Simulation summary

Calculations on CsRb(SeH)2 (Pm) with r²SCAN+rVV10 yield a distance to the next valence band of 0.00 eV.
Calculations on RhIrO4 (I41md) with r2SCAN yield a states at the Fermi level per eV per atom of its element (Rh 4d) of 0.80, a states at the Fermi level per eV per atom of its element (Ir 5d) of 0.90 and a states at the Fermi level per eV per atom of its element (O 2p) of 0.36.
With r²SCAN+rVV10, we obtain for C6H5N3 (P21/m) a mean Bader charge (C) of 0.43 e, a mean Bader charge (H) of 0.27 e and a mean Bader charge (N) of -1.31 e.
Calculations on Zn2Ge3O8 (C2/m) with r2SCAN yield an elastic constant (C46) of -24.0 GPa.
With r2SCAN, we obtain for B2 HfRu (Pm-3m) a mean Bader basin volume (Hf) of 12.8 Å³ and a mean Bader basin volume (Ru) of 20.9 Å³.
With r²SCAN+rVV10, we obtain for C4H4ClNOS (P21/c) a field gradient Vzz (O) of -12.3 ×10²¹ V/m², a field gradient's asymmetry (O) of 0.68, a quadrupole coupling size (O) of 7.63 MHz, a highest NQR line (O) of 2.13 MHz, a field gradient Vzz (N) of -9.81 ×10²¹ V/m² and a field gradient's asymmetry (N) of 0.42.
With r²SCAN with spin–orbit coupling, we obtain for AgRhS2 (P21/m) a r2SCAN gap with the coupling of 0.88 eV.
Calculations on CaRuF5 (C2/c) with r2SCAN yield a mean spins with what they induce (Ru) of 1 μB.
With HSE06, we obtain for Bi2HgIrO8 (Cmmm) a calculated band gap of 0.00 eV.
Calculations on Ce6CoBr10 (P-1) with r²SCAN+rVV10 yield a field gradient Vzz (Co) of 18.0 ×10²¹ V/m², a field gradient's asymmetry (Co) of 0.05, a quadrupole coupling size (Co) of 183 MHz and a highest NQR line (Co) of 39.2 MHz.
With r2SCAN, we obtain for BaSrAg2In2 (P-3m1) a mean Bader charge (Ba) of 1.26 e, a mean Bader charge (Sr) of 1.37 e, a mean Bader charge (Ag) of -0.84 e and a mean Bader charge (In) of -0.48 e.
With r²SCAN+rVV10, we obtain for BaZr4Se8 (R-3m) a permittivity at 633 nm (ε1) of 8.9 and a permittivity at 633 nm (ε2) of 5.0.
Calculations on NaNi2NpO6 (R3) with r²SCAN+U shifted to the HSE06 gap yield a calculated onset above band gap of 0.03 eV, an onset of direct absorption at 10 per μm of 3.30 eV, a direct absorption at 589 nm of 0.00 per μm and an efficiency of an ideal solar cell 0.5 μm thick by direct absorption of 9.9 %.
Calculations on MnNi4Ga3 (R-3m) with r2SCAN yield a magnetisation of 0.56 T and a spin polarisation at Fermi level of -25 %.
With r2SCAN, we obtain for CuAu2Zn (I4/mmm) a states at the Fermi level per eV per atom of its element (Cu 3d) of 0.10, a states at the Fermi level per eV per atom of its element (Au 5d) of 0.067 and a states at the Fermi level per eV per atom of its element (Zn 3d) of 0.006.
Calculations on Sr2EuSbO6 (R-3) with HSE06 yield a calculated least direct gap of 3.80 eV.
Calculations on ErICl2 (C2/m) with r²SCAN+rVV10 shifted to the HSE06 gap yield a refractive index at long wavelengths of 1.87, an electronic permittivity of 3.50, a refractive index at 589 nm of 1.92, a birefringence at long wavelengths of 0.094, a birefringence at 589 nm of 0.111 and a Abbe number of 26.
Calculations on Nb3O5 (Cc) with r2SCAN yield an electron mass (along c) of 0.87 m_e, an electron mass (along b) of 4.9 m_e and an electron mass (normal to the bc plane) of 6.6 m_e.
Calculations on Ta5Nb7 (Cmmm) with r2SCAN yield a volume of 18.0 Å³/atom.
Calculations on GdNi9In2 (P4/mbm) with r2SCAN yield a bulk modulus of 155 GPa.
Calculations on hcp Pb with r2SCAN yield a colour CIELAB (L*) of 88, a colour CIELAB (a*) of -1, a colour CIELAB (b*) of -5 and a colour CIELAB (C*) of 6.
With r²SCAN+rVV10, we obtain for Cs6MgBr8 (Fm-3m) a mean Bader basin volume (Cs) of 39.7 Å³, a mean Bader basin volume (Mg) of 6.3 Å³ and a mean Bader basin volume (Br) of 44.6 Å³.
With r²SCAN with spin–orbit coupling, we obtain for K2Nb3O5Cl7 (C2/c) a valence spin splitting of 0.00 meV, a valence spin splitting coefficient α of 0.00 eV Å, a conduction spin splitting of 0.00 meV and a conduction spin splitting coefficient α of 0.00 eV Å.
Calculations on ErCo3Ga2 (P6/mmm) with r2SCAN yield an elastic constant (C11) of 222 GPa, an elastic constant (C12) of 106 GPa, an elastic constant (C13) of 85.0 GPa, an elastic constant (C33) of 233 GPa and an elastic constant (C44) of 60.5 GPa.